[r2SCAN+rVV10] F2 Pd1 S6 [C2/m, #12]: average distance from the Pd site to its 2 nearest neighbors = 1.954 Å